Relaxed structures from a DFT study of SiHCl2 adsorbed on Si-terminated C54-TiSi2(111) precovered with 1.7 C6H6 per nm²

They can include metastable forms and reference structures, such as a clean host or a free molecule. Learned potentials proposed many of the starting structures, and made any amorphous part.

A slab (C18Cl2H19Si65Ti32), relaxed in rev-vdW-DF2 with the first 40 atoms held:
136
Lattice="13.9682 0 0 -5.9337 13.0041 0 0 0 25" pbc="T T F"
Si 10.981 0.555 6
Si 1.509 2.181 6
Si 6.006 3.806 6
Si 10.502 5.432 6
Si 1.03 7.057 6
Si 5.526 8.683 6
Si -3.946 10.308 6
Si 0.551 11.934 6
Si 8.08 1.548 6.934
Si -1.392 3.174 6.934
Si 3.104 4.799 6.934
Si 7.601 6.425 6.934
Si -1.871 8.05 6.934
Si 2.625 9.676 6.934
Si 7.122 11.301 6.934
Si -2.35 12.927 6.934
Ti 13.449 0.798 7.256
Ti 3.977 2.423 7.256
Ti 8.473 4.049 7.256
Ti -0.999 5.674 7.256
Ti 3.498 7.3 7.256
Ti 7.994 8.925 7.256
Ti -1.478 10.551 7.256
Ti 3.019 12.176 7.256
Ti 6.051 0.165 8.19
Ti 10.548 1.791 8.19
Ti 1.076 3.416 8.19
Ti 5.572 5.042 8.19
Ti 10.068 6.667 8.19
Ti 0.597 8.293 8.19
Ti 5.093 9.918 8.19
Ti -4.379 11.544 8.19
Si 1.948 1.04 8.512
Si 6.445 2.666 8.512
Si 10.941 4.291 8.512
Si 1.469 5.917 8.512
Si 5.965 7.542 8.512
Si -3.506 9.168 8.512
Si 0.99 10.793 8.512
Si 5.486 12.419 8.512
Si -1.446 6.974 9.439
Si 8.503 0.456 9.458
Si 13.001 2.079 9.457
Si 3.53 3.707 9.451
Si 8.021 5.329 9.455
Si 3.054 8.585 9.458
Si 7.546 10.208 9.455
Si -1.926 11.838 9.456
Si 4.342 1.294 9.737
Si 8.827 2.921 9.736
Si -0.644 4.552 9.739
Si 3.858 6.17 9.736
Si 8.353 7.797 9.735
Si -1.117 9.43 9.729
Si 3.379 11.051 9.736
Si 7.878 12.673 9.741
Si 10.912 0.656 10.541
Si 1.449 2.289 10.527
Si 5.924 3.917 10.532
Si 10.442 5.553 10.535
Si 0.962 7.169 10.541
Si 5.465 8.792 10.55
Si -4.017 10.422 10.539
Si 0.479 12.049 10.537
Ti 6.816 1.531 11.139
Ti 11.302 3.146 11.112
Ti 1.848 4.775 11.127
Ti 6.337 6.401 11.135
Ti -3.136 8.035 11.134
Ti 1.36 9.659 11.138
Ti 5.861 11.281 11.143
Ti -3.612 12.908 11.153
Ti 13.377 0.933 11.904
Ti 3.895 2.564 11.886
Ti 8.386 4.183 11.909
Ti 3.42 7.432 11.897
Ti 7.913 9.059 11.899
Ti -1.566 10.69 11.894
Ti 2.934 12.308 11.909
Ti -1.072 5.793 11.954
Si -0.749 8.353 12.233
Si 3.75 9.963 12.24
Si 4.695 0.222 12.283
Si 9.189 1.846 12.267
Si -0.3 3.469 12.273
Si 4.209 5.098 12.281
Si 8.727 6.718 12.261
Si 8.234 11.59 12.261
Si 11.077 0.48 12.898
Si 1.594 2.108 12.893
Si 6.086 3.709 12.893
Si 10.59 5.302 12.882
Si 1.134 6.943 12.903
Si 5.621 8.567 12.913
Si -3.854 10.205 12.896
Si 0.633 11.83 12.9
Si -0.943 5.322 14.515
Cl 11.971 3.682 15.415
Cl 1.004 5.074 15.44
H -1.428 6.455 15.374
H 3.222 8.827 15.486
H 4.493 10.97 15.578
H 5.422 6.672 15.725
H 7.912 6.732 15.68
C 2.7 9.766 15.684
C 3.412 10.969 15.735
H 4.167 0.176 15.812
C 5.995 5.75 15.848
C 7.39 5.782 15.823
H 0.763 8.822 15.834
C 3.078 0.178 15.911
C 1.319 9.762 15.877
H -3.015 11.028 15.857
C -3.556 11.975 15.927
H 9.233 0.103 16.03
C 2.385 1.387 16.015
H 2.926 2.335 16.012
H 4.234 4.513 16.033
C 5.327 4.535 16.02
C 8.122 4.602 15.975
H 9.214 4.624 15.958
H 8.472 11.029 16.033
C -4.95 11.975 16.028
C 2.742 12.168 15.99
C 0.291 0.179 16.123
C 0.991 1.388 16.125
C 7.455 3.387 16.149
C 0.647 10.962 16.129
H 13.169 0.184 16.199
H 0.452 2.333 16.207
C 6.058 3.352 16.17
C 1.36 12.164 16.189
H 5.535 2.403 16.306
H 8.028 2.463 16.263
H -0.433 10.958 16.291
H 6.768 0.096 16.394

A slab (C18Cl2H19Si65Ti32), relaxed in rev-vdW-DF2 with the first 40 atoms held:
136
Lattice="13.9682 0 0 -5.9337 13.0041 0 0 0 25" pbc="T T F"
Si 10.981 0.555 6
Si 1.509 2.181 6
Si 6.006 3.806 6
Si 10.502 5.432 6
Si 1.03 7.057 6
Si 5.526 8.683 6
Si -3.946 10.308 6
Si 0.551 11.934 6
Si 8.08 1.548 6.934
Si -1.392 3.174 6.934
Si 3.104 4.799 6.934
Si 7.601 6.425 6.934
Si -1.871 8.05 6.934
Si 2.625 9.676 6.934
Si 7.122 11.301 6.934
Si -2.35 12.927 6.934
Ti 13.449 0.798 7.256
Ti 3.977 2.423 7.256
Ti 8.473 4.049 7.256
Ti -0.999 5.674 7.256
Ti 3.498 7.3 7.256
Ti 7.994 8.925 7.256
Ti -1.478 10.551 7.256
Ti 3.019 12.176 7.256
Ti 6.051 0.165 8.19
Ti 10.548 1.791 8.19
Ti 1.076 3.416 8.19
Ti 5.572 5.042 8.19
Ti 10.068 6.667 8.19
Ti 0.597 8.293 8.19
Ti 5.093 9.918 8.19
Ti -4.379 11.544 8.19
Si 1.948 1.04 8.512
Si 6.445 2.666 8.512
Si 10.941 4.291 8.512
Si 1.469 5.917 8.512
Si 5.965 7.542 8.512
Si -3.506 9.168 8.512
Si 0.99 10.793 8.512
Si 5.486 12.419 8.512
Si 8.024 5.35 9.44
Si 8.506 0.455 9.457
Si 13.001 2.08 9.451
Si 3.522 3.706 9.454
Si -1.442 6.958 9.459
Si 3.049 8.583 9.456
Si 7.546 10.211 9.454
Si -1.925 11.834 9.459
Si 4.329 1.296 9.732
Si 8.827 2.925 9.737
Si -0.639 4.544 9.736
Si 3.858 6.172 9.739
Si 8.357 7.805 9.732
Si -1.117 9.423 9.74
Si 3.382 11.047 9.742
Si 7.878 12.673 9.737
Si 10.925 0.656 10.536
Si 1.426 2.293 10.533
Si 5.94 3.926 10.525
Si 10.433 5.545 10.539
Si 0.967 7.167 10.544
Si 5.452 8.798 10.532
Si -4.016 10.425 10.539
Si 0.485 12.035 10.548
Ti 6.803 1.523 11.109
Ti 11.319 3.15 11.126
Ti 1.839 4.775 11.136
Ti 6.336 6.41 11.146
Ti -3.135 8.034 11.139
Ti 1.364 9.655 11.143
Ti 5.863 11.279 11.145
Ti -3.615 12.912 11.137
Ti 13.367 0.936 11.891
Ti 3.891 2.559 11.907
Ti 8.398 4.176 11.945
Ti -1.08 5.804 11.899
Ti 3.417 7.442 11.906
Ti 7.907 9.067 11.892
Ti -1.562 10.683 11.908
Ti 2.941 12.317 11.9
Si 8.723 6.73 12.243
Si 4.697 0.217 12.255
Si 9.166 1.85 12.26
Si -0.285 3.47 12.285
Si 4.22 5.101 12.267
Si -0.755 8.342 12.262
Si 3.739 9.971 12.274
Si 8.239 11.601 12.286
Si 11.064 0.494 12.899
Si 1.596 2.085 12.895
Si 6.085 3.711 12.863
Si 10.595 5.314 12.9
Si 1.115 6.943 12.902
Si 5.619 8.592 12.896
Si -3.857 10.199 12.903
Si 0.647 11.845 12.909
Si 8.429 3.572 14.482
H 7.756 2.362 15.07
Cl 10.35 3.435 15.461
H 3.48 11.457 15.526
H -2.035 6.596 15.598
H 1.824 9.606 15.627
H 3.98 4.752 15.712
Cl 7.542 5.133 15.677
C 3.817 10.432 15.697
C 3.413 3.825 15.822
H 1.486 4.806 15.809
H 9.551 7.274 15.799
C -2.289 7.646 15.764
H -0.232 8.303 15.773
C 2.887 9.391 15.761
C 5.179 10.16 15.847
H 5.907 10.972 15.783
C 4.093 2.605 15.899
H 5.184 2.587 15.866
C 2.019 3.854 15.877
C -3.628 8.026 15.876
C -1.278 8.606 15.863
C 3.375 1.414 16.024
H 0.208 2.684 16.042
C 1.299 2.663 16.001
H 2.585 7.269 16.044
C 3.315 8.08 15.986
H 3.909 0.462 16.077
C 1.979 1.441 16.074
C 4.676 7.807 16.138
C 5.608 8.846 16.062
C -3.952 9.368 16.095
C -1.602 9.947 16.083
H 1.413 0.512 16.167
H 6.672 8.626 16.18
H 8.97 9.67 16.193
C -2.94 10.327 16.203
H -0.811 10.696 16.164
H 5.021 6.786 16.312
H -3.198 11.373 16.382

A slab (C18Cl2H19Si65Ti32), relaxed in rev-vdW-DF2 with the first 40 atoms held:
136
Lattice="13.9682 0 0 -5.9337 13.0041 0 0 0 25" pbc="T T F"
Si 10.981 0.555 6
Si 1.509 2.181 6
Si 6.006 3.806 6
Si 10.502 5.432 6
Si 1.03 7.057 6
Si 5.526 8.683 6
Si -3.946 10.308 6
Si 0.551 11.934 6
Si 8.08 1.548 6.934
Si -1.392 3.174 6.934
Si 3.104 4.799 6.934
Si 7.601 6.425 6.934
Si -1.871 8.05 6.934
Si 2.625 9.676 6.934
Si 7.122 11.301 6.934
Si -2.35 12.927 6.934
Ti 13.449 0.798 7.256
Ti 3.977 2.423 7.256
Ti 8.473 4.049 7.256
Ti -0.999 5.674 7.256
Ti 3.498 7.3 7.256
Ti 7.994 8.925 7.256
Ti -1.478 10.551 7.256
Ti 3.019 12.176 7.256
Ti 6.051 0.165 8.19
Ti 10.548 1.791 8.19
Ti 1.076 3.416 8.19
Ti 5.572 5.042 8.19
Ti 10.068 6.667 8.19
Ti 0.597 8.293 8.19
Ti 5.093 9.918 8.19
Ti -4.379 11.544 8.19
Si 1.948 1.04 8.512
Si 6.445 2.666 8.512
Si 10.941 4.291 8.512
Si 1.469 5.917 8.512
Si 5.965 7.542 8.512
Si -3.506 9.168 8.512
Si 0.99 10.793 8.512
Si 5.486 12.419 8.512
Si -1.448 6.976 9.438
Si 8.505 0.453 9.459
Si 13.003 2.081 9.458
Si 3.527 3.704 9.453
Si 8.022 5.329 9.453
Si 3.054 8.582 9.459
Si 7.545 10.209 9.456
Si -1.928 11.838 9.454
Si 4.341 1.294 9.74
Si 8.827 2.919 9.729
Si -0.643 4.551 9.741
Si 3.858 6.168 9.739
Si 8.351 7.797 9.734
Si -1.117 9.432 9.729
Si 3.379 11.048 9.737
Si 7.88 12.673 9.744
Si 10.914 0.657 10.535
Si 1.45 2.286 10.533
Si 5.921 3.919 10.522
Si 10.444 5.555 10.535
Si 0.96 7.167 10.539
Si -4.019 10.422 10.538
Si 0.478 12.048 10.541
Si 5.462 8.791 10.551
Ti 6.814 1.534 11.136
Ti 11.301 3.147 11.111
Ti 1.848 4.774 11.132
Ti 6.337 6.4 11.133
Ti -3.138 8.038 11.133
Ti 1.361 9.658 11.139
Ti 5.859 11.282 11.143
Ti -3.611 12.905 11.153
Ti 13.372 0.934 11.908
Ti 3.901 2.562 11.897
Ti 8.394 4.183 11.893
Ti 3.418 7.431 11.898
Ti 7.914 9.057 11.899
Ti -1.566 10.692 11.895
Ti 2.93 12.306 11.907
Ti -1.082 5.794 11.953
Si -0.751 8.354 12.231
Si 4.7 0.22 12.284
Si 9.183 1.846 12.264
Si -0.307 3.473 12.283
Si 4.213 5.1 12.293
Si 8.726 6.716 12.262
Si 3.745 9.963 12.256
Si 8.23 11.59 12.263
Si 11.064 0.468 12.888
Si 1.591 2.12 12.895
Si 6.102 3.714 12.871
Si 10.584 5.291 12.885
Si 1.127 6.937 12.896
Si 5.62 8.566 12.914
Si -3.856 10.212 12.897
Si 0.638 11.825 12.907
Si -0.999 5.364 14.521
H -1.44 6.544 15.342
Cl 11.803 3.811 15.44
Cl 0.906 5.023 15.486
H 2.703 8.297 15.532
C 2.359 9.315 15.727
H 4.352 10.146 15.749
H 0.271 8.761 15.758
C 3.284 10.356 15.846
H 6.392 11.466 15.793
C 13.296 0.388 15.934
H 12.365 0.957 15.896
H 6.215 6.447 15.95
C 0.994 9.575 15.851
H 8.522 10.186 15.909
C 8.539 11.278 15.942
C 7.343 11.997 15.882
C 0.544 1.068 16.039
H 7.496 2.334 16.011
C 6.69 3.072 16.025
C 6.999 4.435 15.99
H 8.043 4.755 15.952
C 4.639 4.969 16.025
C 5.973 5.383 15.99
H 3.833 5.706 16.018
C -4.212 11.956 16.042
C 1.741 0.348 16.087
H 5.115 1.592 16.076
H 0.551 2.159 16.089
C 5.356 2.658 16.061
H 3.285 3.292 16.08
C 4.33 3.607 16.062
C 0.554 10.879 16.098
H -3.277 11.394 16.088
C 2.846 11.658 16.096
H 2.693 0.876 16.169
H -0.514 11.083 16.203
C 1.48 11.919 16.224
H 3.569 12.471 16.195
H 1.135 12.935 16.427

A slab (C18Cl2H19Si65Ti32), relaxed in rev-vdW-DF2 with the first 40 atoms held:
136
Lattice="13.9682 0 0 -5.9337 13.0041 0 0 0 25" pbc="T T F"
Si 10.981 0.555 6
Si 1.509 2.181 6
Si 6.006 3.806 6
Si 10.502 5.432 6
Si 1.03 7.057 6
Si 5.526 8.683 6
Si -3.946 10.308 6
Si 0.551 11.934 6
Si 8.08 1.548 6.934
Si -1.392 3.174 6.934
Si 3.104 4.799 6.934
Si 7.601 6.425 6.934
Si -1.871 8.05 6.934
Si 2.625 9.676 6.934
Si 7.122 11.301 6.934
Si -2.35 12.927 6.934
Ti 13.449 0.798 7.256
Ti 3.977 2.423 7.256
Ti 8.473 4.049 7.256
Ti -0.999 5.674 7.256
Ti 3.498 7.3 7.256
Ti 7.994 8.925 7.256
Ti -1.478 10.551 7.256
Ti 3.019 12.176 7.256
Ti 6.051 0.165 8.19
Ti 10.548 1.791 8.19
Ti 1.076 3.416 8.19
Ti 5.572 5.042 8.19
Ti 10.068 6.667 8.19
Ti 0.597 8.293 8.19
Ti 5.093 9.918 8.19
Ti -4.379 11.544 8.19
Si 1.948 1.04 8.512
Si 6.445 2.666 8.512
Si 10.941 4.291 8.512
Si 1.469 5.917 8.512
Si 5.965 7.542 8.512
Si -3.506 9.168 8.512
Si 0.99 10.793 8.512
Si 5.486 12.419 8.512
Si 3.051 8.6 9.439
Si 8.503 0.459 9.455
Si 13 2.082 9.459
Si 3.53 3.705 9.457
Si 8.026 5.333 9.451
Si -1.452 6.956 9.454
Si 7.55 10.21 9.459
Si -1.926 11.835 9.455
Si 4.34 1.296 9.742
Si 8.837 2.92 9.737
Si -0.645 4.548 9.735
Si 3.854 6.175 9.738
Si 8.354 7.797 9.736
Si -1.118 9.422 9.737
Si 3.38 11.055 9.731
Si 7.876 12.676 9.737
Si 10.907 0.672 10.535
Si 1.442 2.283 10.544
Si 5.946 3.916 10.528
Si 10.42 5.543 10.533
Si 0.966 7.173 10.526
Si 5.458 8.797 10.539
Si 0.48 12.047 10.542
Si -4.008 10.418 10.551
Ti 11.311 3.157 11.139
Ti 1.83 4.773 11.114
Ti 6.344 6.403 11.127
Ti -3.135 8.027 11.135
Ti 1.361 9.656 11.136
Ti 5.856 11.287 11.141
Ti -3.611 12.907 11.144
Ti 6.818 1.531 11.15
Ti 13.363 0.928 11.909
Ti 3.905 2.56 11.909
Ti 8.393 4.191 11.887
Ti -1.084 5.81 11.909
Ti 3.425 7.426 11.944
Ti 7.915 9.056 11.899
Ti -1.563 10.687 11.899
Ti 2.928 12.317 11.894
Si 3.747 9.979 12.239
Si 8.244 11.589 12.245
Si 4.7 0.212 12.259
Si 9.191 1.849 12.287
Si -0.283 3.469 12.26
Si 4.201 5.098 12.272
Si 8.707 6.723 12.284
Si -0.753 8.351 12.268
Si 11.062 0.452 12.897
Si 1.602 2.094 12.901
Si 6.094 3.731 12.894
Si 10.587 5.339 12.896
Si 1.112 6.958 12.864
Si 5.624 8.57 12.902
Si -3.854 10.192 12.916
Si 0.642 11.819 12.9
Si 3.462 6.878 14.487
H 2.827 5.662 15.108
Cl 5.401 6.799 15.465
H 7.392 10.223 15.514
H -5.206 12.301 15.643
Cl 2.568 8.443 15.658
C 6.91 11.187 15.696
H -0.776 7.953 15.773
H -3.227 8.412 15.796
H 4.924 10.338 15.799
C 7.678 12.352 15.767
H 1.108 12.804 15.821
C 6.498 0.745 15.9
C 7.198 1.952 15.933
H 8.289 1.952 15.864
H 0.054 5.618 15.939
C -1.021 5.815 15.949
C -1.489 7.129 15.856
C -2.862 7.385 15.873
C 5.525 11.249 15.851
H -1.378 12.802 15.932
C 12.994 0.579 16.002
C 5.102 0.743 15.967
C 6.502 3.159 16.049
C 10.199 6.329 15.981
H 9.124 6.528 15.99
H -0.372 1.489 16.058
H 3.316 1.949 16.136
C 4.407 1.949 16.082
C 5.106 3.157 16.131
H -1.559 3.731 16.127
H 7.043 4.108 16.087
C -1.926 4.758 16.06
C 10.668 5.013 16.074
C 4.906 12.482 16.08
C 11.607 0.644 16.16
H 4.568 4.102 16.225
H 9.957 4.187 16.161
H 3.822 12.529 16.207
H 11.122 1.604 16.347
